crystal, space group, system, functional, remark, ⁹¹Zr Fermi contact term A_iso [MHz]
monoclinic ZrO2, P21/c, "Ge on Zr's site next to Ti on Zr's site, charge +1, spin 1/2, about C1 symmetry, nucleus: Zr with 7 O at 2.02 to 2.32 Å, 2.23 Å from the atom with the most spin", HSE, "a lower, rearranged state exists; the isotropic part is numerically unsure by about 3 MHz; the isotropic part lacks core polarization", 7.22
HfZrO4, Pc, "Y on Hf's site next to interstitial H, polar orthorhombic phase, Hf and Zr in alternate (001) planes, charge +1, spin 1/2, about C1 symmetry, nucleus: Zr with 7 O at 2.06 to 2.24 Å, 2.16 Å from the atom with the most spin", HSE, the isotropic part is numerically unsure by about 3 MHz; the isotropic part lacks core polarization, 12.4